Simulation summary

Compound, Symmetry, Functional, Bandwidth of hyperbolic dispersion [eV], Average imaginary part of the interband relative permittivity (800–2500 nm)
CaPt4P2, P42/mnm, r²SCAN, 0.00, 41